According to DFT (LDA), HgMgZnS3 (space group No. 8) (remark: doubtful: it includes the strain energy of another functional's geometry) has an E_f of -0.8 eV per atom.
According to DFT (LDA), In4SeS3 (space group Cm) (+0.5% biaxial strain in the (100) plane) has an average volume per atom of 26 A^3/atom.